Calculated properties

crystal & space group & case & functional & work function [eV] \\
\hline
Zr2AuAl2 & P4/mbm & (100) surface, 9.8 Å film & HISS+SOC & 3.8 \\